DFT results

Crystal; Theory; Remark; Ideal work of separation [J/m^2]; Adhesion energy Wad (capped at twice the metal's surface energy) [J/m^2]
Au(111) on AlPO4(10−12) (berlinite structure); r²SCAN+rVV10; this method failed a lab check: a work of adhesion's change between two substrates; 0.34; 0.34